formula & system & method & remark & result \\
\hline
T-phase (P42/nmc) HfO2 (110) film with 4 layers of metal ions and vacuum on both sides & indexed on a 3.6 × 3.6 × 5.2 Å cell, with 2 H2O taken up on each face per 26 Å² cell & r2SCAN+rVV10 & not checked against measurements; sensitive to the arrangement of H; the k-mesh can miss a band edge & IP (average of both sides) 5.87 eV; mean electron affinity of the two faces 0.70 eV; calculated energy gap (counting any surface states) 5.17 eV \\
a free-standing (111) film of 4 cation layers cut from cubic (Fm-3m) ZrO2 & bare, held to its symmetry & r2SCAN+rVV10 & not checked against measurements; keeps its phase only while its symmetry is held; the k-mesh can miss a band edge & IP (average of both sides) 7.22 eV; mean electron affinity of the two faces 3.11 eV; calculated energy gap (counting any surface states) 4.11 eV \\
freestanding (001)-oriented Hf0.5Zr0.5O2 thin film 3 cation layers thick, cut from the ferroelectric orthorhombic Pca2_1 phase & polar axis c, Hf and Zr in alternate planes, with 1 × (F⁻ added on the positive face and O replaced by F on the negative face) per 26 Å² cell & one-shot HSE06 on r2SCAN+rVV10 orbitals and geometries & not checked against measurements; the k-mesh can miss a band edge & ionization potential of the positively poled surface 6.82 eV; ionisation energy at the polarisation's negative face 8.16 eV; electron affinity E_vac − EC on the side with positive bound polarization charge 2.05 eV; EA (negative polar face) 3.38 eV; calculated energy gap (counting any surface states) 4.78 eV \\